Simulation summary

| crystal | space group | case | functional | remark | result |
|---|---|---|---|---|---|
| BaSnZr2O6 | Pmm2 | -2.4% biaxial strain in the (010) plane | PBE | doubtful | hole mass (harmonic mean over directions) 1.770 m_e |
| cobalt nickel antimonide (Co3NiSb12) | No. 148 | - | PBE | - | net magnetic moment 0.00 μB/atom |
| Ge2N2O | Cmc21 | - | PBE | doubtful: it includes the strain energy of another functional's geometry | formation energy -0.47 eV/atom |
| Al4P3 | R-3m | - | rev-vdW-DF2 | doubtful | density of states within about 0.2 eV of the Fermi level 0.207 states/eV per atom |